DFT results

With hybrid DFT (HSE06), we obtain for Co2SrN2 [I4/mcm] (remark: doubtful: it includes the strain energy of another functional's geometry) an energy of formation of 0.00 eV per atom.

With PET-OMat-S (machine-learned potential), we obtain for LaRh2B2N [I4/mmm] an energy of formation of -0.99 eV per atom.

Calculations on Al12RuFe3 [Amm2] with hybrid DFT (HSE06) yield an energy of formation of -0.22 eV per atom.

With PET-MAD-S 1.6 (machine-learned potential), we obtain for Cd2Pb4TeSe5 [C2] an energy of formation of -0.62 eV per atom.

With rev-vdW-DF2, we obtain for a sheet of TaSSe [R3m] (1 layer) an energy of formation of -0.92 eV per atom.

With hybrid DFT (HSE06), we obtain for Al3Ni2Mn [P4/mmm] (remark: doubtful: it includes the strain energy of another functional's geometry) an energy of formation of -0.48 eV per atom.

With DFT (r2SCAN), we obtain for Al5FeRu4 [P4/mmm] (remark: doubtful) an energy of formation of -0.63 eV per atom.

Calculations on LuGaO3 [Cmcm] with MACE-MPA-0 (machine-learned potential) yield an energy of formation of -2.86 eV per atom.

With DFT (LDA), we obtain for AlInSe3 [Cc] (remark: doubtful: it includes the strain energy of another functional's geometry) an energy of formation of -0.64 eV per atom.

With DFT (LDA), we obtain for GaTlO2 [Ima2] (remark: doubtful: it includes the strain energy of another functional's geometry) an energy of formation of -1.63 eV per atom.

With hybrid DFT (HSE06), we obtain for Y2Ag2Ga3 [C2/m] an energy of formation of -0.50 eV per atom.

Calculations on a two-dimensional crystal of CuAgS6 [C2/m] (1 ML) with rVV10 (remark: doubtful: the cell's symmetry or starting geometry may have kept it from a lower structure) yield an energy of formation of -0.04 eV per atom.

Calculations on a two-dimensional crystal of Sn2S3 [P2_1/m] (1 ML) with hybrid DFT (HSE06) (remark: doubtful: it includes the strain energy of another functional's geometry) yield an energy of formation of -0.36 eV per atom.

With TM, we obtain for LiCsSeO4 [F-43m] (remark: doubtful: it includes the strain energy of another functional's geometry) an energy of formation of -1.49 eV per atom.

With hybrid DFT (HSE06), we obtain for In2PdMg5 [I4/mmm] (remark: doubtful: it includes the strain energy of another functional's geometry) an energy of formation of -0.24 eV per atom.

With SOGGA11, we obtain for Mo2S3 [P2_1/m] an energy of formation of -0.69 eV per atom. When it is measured, the formation enthalpy is -406.7 kJ/mol (monoclinic, 298 K).

With SCAN+rVV10, we obtain for Pt2LaGe [Cmcm] (remark: doubtful: it includes the strain energy of another functional's geometry) an energy of formation of -1.21 eV per atom.

Calculations on Cd3Hg2S2Se3 [R3m] with MACE-MPA-0+D3(BJ) (machine-learned potential) yield an energy of formation of -0.45 eV per atom.

With DFT (r2SCAN), we obtain for Nb2PdSe6 [C2/m] (remark: doubtful: it includes the strain energy of another functional's geometry) an energy of formation of -0.81 eV per atom.

With DFT (r2SCAN), we obtain for IrRuLaB2 [I-4m2] an energy of formation of -0.68 eV per atom.

With DFT-PBEsol, we obtain for IrRuMo4Ta2 [Pmmm] an energy of formation of -0.13 eV per atom.

Calculations on Nb2Si [I4/mcm] with PET-OMat-S (machine-learned potential) yield an energy of formation of -0.60 eV per atom.

With DFT-PBEsol, we obtain for NiPt2Co3Fe6 [P4mm] an energy of formation of -0.05 eV per atom.

Calculations on ZnIn2N [Cmcm] with DFT (r2SCAN) yield an energy of formation of 0.23 eV per atom.

With hybrid DFT (HSE06), we obtain for Zr3C [R-3m] (remark: doubtful: it includes the strain energy of another functional's geometry) an energy of formation of -0.49 eV per atom.

Calculations on PdCs2Se2 [Pbam] with DFT (r2SCAN) yield an energy of formation of -1.05 eV per atom.

Calculations on SnZrS4 [P2_1/m] with DFT (LDA) yield an energy of formation of -1.10 eV per atom.

Calculations on CoZr3Hf3Sb2 [P-62m] with SCAN+rVV10 (remark: doubtful: it includes the strain energy of another functional's geometry) yield an energy of formation of -0.63 eV per atom.

With DFT-PBEsol, we obtain for Ga2PSb [Pmc21] an energy of formation of -0.21 eV per atom.

Calculations on Ir3Mn3Zr3Si2Ge [Imm2] with DFT-PBEsol yield an energy of formation of -0.53 eV per atom.

With OFR2, we obtain for Pt3In [P63/mmc] (remark: doubtful: it includes the strain energy of another functional's geometry) an energy of formation of -0.35 eV per atom.

Calculations on AlGa2Y6 [P-62m] with DFT (r2SCAN) yield an energy of formation of -0.42 eV per atom.